r2SCAN gives TaH₂ (space group P6₃mc) a density of 13.23 g cm⁻³, an energy above the lowest-energy combination of other phases of 22 meV atom⁻¹, an E_coh per atom of 4.32 eV/atom and an electronic density of states at the Fermi level N(E_F) of 0.23 per eV per atom.
HSE06 predicts that K₃NbS₄ (space group I4̄3m) has a theoretical smallest direct band-gap energy E_g,dir of 3.10 eV.
HSE06 predicts that CoZrCl₇ (space group C2/m) has a theoretical smallest direct band-gap energy E_g,dir of 3.34 eV.
r2SCAN predicts that YAg₄ (space group I4/m) has a signed spin polarisation of the current (majority +, minority −) of 0.0 %.